Q: What does r2SCAN+rVV10 with HSE06 band edges give for the 2D heterostructure SnSe<sub>2</sub>/In2Se3-tet (remark: unreliable, as it has next to no gap; this method failed a lab check: barrier for holes)?
A: The hole barrier from In<sub>2</sub>Se<sub>3</sub>-tet into SnSe<sub>2</sub> is 0.956 eV.

Q: What does r2SCAN+rVV10 with HSE06 band edges give for the 2D heterostructure PbO/TiNBr (remark: unreliable, as it has next to no gap; this method failed a lab check: barrier for holes)?
A: The hole barrier from TiNBr into PbO is -0.678 eV.

Task: estimate the r2SCAN+rVV10 with HSE06 band edges result for the 2D heterostructure InOBr/WSi<sub>2</sub>N<sub>4</sub> (remark: this method failed a lab check: barrier for holes).
Answer: hole barrier from WSi<sub>2</sub>N<sub>4</sub> into InOBr 2.30 eV

Q: What does r2SCAN+rVV10 with HSE06 band edges give for the 2D heterostructure CH/ZrS<sub>2</sub> (remark: unreliable, as it has next to no gap; this method failed a lab check: barrier for holes)?
A: The hole barrier from ZrS<sub>2</sub> into CH is -1.09 eV.

Task: estimate the r2SCAN+rVV10 with HSE06 band edges result for the 2D heterostructure InOBr/GaSe (remark: this method failed a lab check: barrier for holes).
Answer: hole barrier from GaSe into InOBr 1.61 eV

Q: What does r2SCAN+rVV10 with HSE06 band edges give for the 2D heterostructure Ca(OH)<sub>2</sub>/MoTeS (remark: this method failed a lab check: barrier for holes)?
A: The hole barrier from MoTeS into Ca(OH)<sub>2</sub> is -0.0632 eV.

Task: estimate the r2SCAN+rVV10 with HSE06 band edges result for the 2D heterostructure MgI<sub>2</sub>/WSi<sub>2</sub>N<sub>4</sub> (remark: this method failed a lab check: barrier for holes).
Answer: hole barrier from WSi<sub>2</sub>N<sub>4</sub> into MgI<sub>2</sub> 1.07 eV

Q: What does r2SCAN+rVV10 with HSE06 band edges give for LaOBr on ZrNBr (remark: this method failed a lab check: barrier for holes)?
A: The hole barrier from ZrNBr into LaOBr is 0.900 eV.

Q: What does r2SCAN+rVV10 with HSE06 band edges give for the 2D heterostructure HfS<sub>2</sub>/Bi<sub>2</sub>Te<sub>2</sub>S (remark: this method failed a lab check: barrier for holes)?
A: The hole barrier from Bi<sub>2</sub>Te<sub>2</sub>S into HfS<sub>2</sub> is 1.16 eV.

Q: What does r2SCAN+rVV10 with HSE06 band edges give for the 2D heterostructure WSi<sub>2</sub>N<sub>4</sub>/HfS<sub>2</sub> (remark: this method failed a lab check: barrier for holes)?
A: The hole barrier from HfS<sub>2</sub> into WSi<sub>2</sub>N<sub>4</sub> is -1.23 eV.

Task: estimate the r2SCAN+rVV10 with HSE06 band edges result for the 2D heterostructure HfNI/SnSe<sub>2</sub> (remark: this method failed a lab check: barrier for holes).
Answer: hole barrier from SnSe<sub>2</sub> into HfNI -1.28 eV

Task: estimate the r2SCAN+rVV10 with HSE06 band edges result for the 2D heterostructure SnSe<sub>2</sub>/Mo<sub>0.75</sub>W<sub>0.25</sub>S<sub>2</sub> (remark: this method failed a lab check: barrier for holes).
Answer: hole barrier from Mo<sub>0.75</sub>W<sub>0.25</sub>S<sub>2</sub> into SnSe<sub>2</sub> 0.352 eV

Q: What does r2SCAN+rVV10 with HSE06 band edges give for AlOCl on In2Se3-oct (remark: this method failed a lab check: barrier for holes)?
A: The hole barrier from In<sub>2</sub>Se<sub>3</sub>-oct into AlOCl is 1.98 eV.

Q: What does r2SCAN+rVV10 with HSE06 band edges give for the 2D heterostructure ZrNI/SbI<sub>3</sub> (remark: this method failed a lab check: barrier for holes)?
A: The hole barrier from SbI<sub>3</sub> into ZrNI is -1.07 eV.

Q: What does r2SCAN+rVV10 with HSE06 band edges give for the 2D heterostructure CdBr<sub>2</sub>/HfNI (remark: this method failed a lab check: barrier for holes)?
A: The hole barrier from HfNI into CdBr<sub>2</sub> is 2.71 eV.

Task: estimate the r2SCAN+rVV10 with HSE06 band edges result for the 2D heterostructure InOCl/PtO<sub>2</sub> (remark: this method failed a lab check: barrier for holes).
Answer: hole barrier from PtO<sub>2</sub> into InOCl 0.470 eV